Simulation summary

With DFT (LDA), we obtain for Sc2HfGa5 in I4mm a formation energy of -0.58 eV per atom. Calculations on Ti3NbSi2 in Cmmm, orthorhombic with SCAN (remark: doubtful: it includes the strain energy of another functional's geometry) yield a formation energy of -0.56 eV per atom.